compound  space group  theory  remark  min. optical phonon freq. at Γ (imag. as negative) [1/cm]
La$_{2}$CoAg  P2$_{1}$/m, no. 11  PET-OMat-S (machine-learned potential)  doubtful: it relaxed to a cell whose proportions differ from the given one's by over 8%  38.29
Mg$_{6}$Ir$_{2}$Rh  P$\bar{3}$m1, no. 164  PET-OMAD-S (machine-learned potential)  -  65.18
Li$_{2}$RuBr$_{6}$  P$\bar{3}$1m, no. 162  rVV10  -  52.41
Pt$_{4}$Cu$_{5}$Al  P$\bar{1}$, no. 2  EAM (force field)  -  74.06
ZrW$_{2}$O$_{8}$  P$\bar{3}$m1, no. 164  SevenNet-l3i5+D3(BJ) (machine-learned potential)  -  24.20
TiVC  I-4m2  DFT (PBEsol)  -  199.4
ScRhCuAl  F$\bar{4}$3m, no. 216  DFT (PBEsol)  -  121.3
CaY$_{2}$Cu$_{6}$  P6/mmm, no. 191  PET-MAD-S 1.6 (machine-learned potential)  -  97.52
Fe$_{3}$Ge$_{2}$  R$\bar{3}$m, no. 166  DFT (r2SCAN)  doubtful  97.35
ScInZnSe$_{3}$  Cmcm, no. 63  DFT (PBEsol)  -  23.17
RhCoP  P4/nmm, no. 129  DFT (PBEsol)  -  113.0
Tl$_{2}$ZnSnSe$_{4}$  I$\bar{4}$2m, no. 121  DFT (PBEsol)  -  21.21
TlCrOsO6  P312  DFT (PBEsol)  -  26.07
MnCo2Ga8  Cmmm  PET-OMat-S (machine-learned potential)  -  61.80
Rh$_{2}$ZnSn$_{4}$  R$\bar{3}$m, no. 166  DFT (PBEsol)  -  58.10
Co$_{4}$Al$_{5}$Si  C2/m, no. 12  DFT (PBEsol)  -  115.3